rutile HfO2 (space group P42/mnm), interstitial H by r2SCAN with HSE06 band edges → (+/-) transition level above the valence band 4.02 eV, (+/-) transition level below the conduction band 1.62 eV
HfZrO4 (hafnium zirconate) (space group Pc, monoclinic), (Ga_Hf + Mg_Hf) complex, an ordered alloy by hybrid DFT (HSE06) (remark: the host may rearrange around Ga_Hf–Mg_Hf(+2); another spin is within 0.1 eV) → defect magnetic moment μ in the q = +2 state 1 μB
YIrSi2 (space group Immm), (100) surface, ending in YIrSi2 over YIrSi2 by DFT (r2SCAN) → specific surface energy 1.79 J/m^2
lanthanum yttrium phosphide (La5YP6) (space group C2/m, monoclinic), (10-1) surface plane, terminated by La5YP6 over La5YP6 by r2SCAN+rVV10 → electron work function 3.84 eV
lutetium iron silicide (LuFe2Si2) (space group I4/mmm, tetragonal), (103) surface plane, terminated by Fe over Si by DFT (r2SCAN) → electron work function 4.07 eV
GaCu2BS4 (space group I-4, tetragonal), (101) surface plane, terminated by Cu over S, from the bulk band edges by hybrid DFT (HSE06) → EA 2.79 eV
HgCu2GeSeS3 (space group Cm, monoclinic), (110) surface plane, terminated by a half layer of Hg over S, from the bulk band edges by DFT (r2SCAN) → ionization energy 5.06 eV
wurtzite ZnO (space group P63mc), Ag on Zn's site next to Mg on Zn's site by hybrid DFT (HSE06) → (+/0) donor level above the valence band 0.27 eV, (+/0) donor level below the conduction band 2.26 eV, (0/-) acceptor level above the valence band 1.12 eV, (0/-) acceptor level below the conduction band 1.41 eV
Ga2CuAsTe2 (space group I-4m2, tetragonal), C_As by hybrid DFT (HSE06) → (0/-) acceptor level above the valence band 0.03 eV, (0/-) acceptor level below the conduction band 0.91 eV
strontium gallium oxide (Sr3Ga4O9) (space group P-1, triclinic), (010) surface plane, terminated by O over Ga, from the bulk band edges by hybrid DFT (HSE06) → ionization energy 7.29 eV
KLiYF5 (potassium lithium yttrium fluoride) (space group P21/c, monoclinic), Zr_Y by DD-RSH-CAM → (+/0) donor level above the valence band 10.13 eV, (+/0) donor level below the conduction band 3.56 eV, (0/-) acceptor level above the valence band 12.91 eV, (0/-) acceptor level below the conduction band 0.77 eV
bismuthinite (bismuth sulphide) (space group Pnma, orthorhombic), Pb_Bi, site 4c at 0.01 0.25 0.17 by hybrid DFT (HSE06) → (3+/+) transition level above the valence band 0.35 eV, (3+/+) transition level below the conduction band 1.64 eV, (+/-) transition level above the valence band 0.82 eV, (+/-) transition level below the conduction band 1.16 eV
Mg2Ge3O8 (space group C2/m, monoclinic), Vac_Mg, in the growth that favours it most by r2SCAN with HSE06 band edges → formation energy in the -1 charge state with the Fermi level at the valence band maximum 5.85 eV, formation energy in the -2 charge state with the Fermi level at the valence band maximum 8.28 eV
4H-carborundum, (Vac_Si + O_i) complex by DFT (r2SCAN) (remark: v_Si–O_i can rearrange into a lower defect; v_Si can rearrange into a lower defect) → pairing energy ((Vac_Si–O_i)^+ formed from Vac_Si^0 + O_i^+, positive if bound) 3.37 eV, pairing energy ((Vac_Si–O_i)^- formed from Vac_Si^- + O_i^0, positive if bound) 2.41 eV
Pd3P2S8 (space group P-3m1), neutral S vacancy, site 2d at 1/3 2/3 0.6, S-rich by r2SCAN+rVV10 → formation enthalpy 1.06 eV
Pb2NbO2(SeO3)2Cl (space group P21), (001) surface, ending in Cl over Pb and O, from the bulk band edges by DFT (r2SCAN) → EA 4.37 eV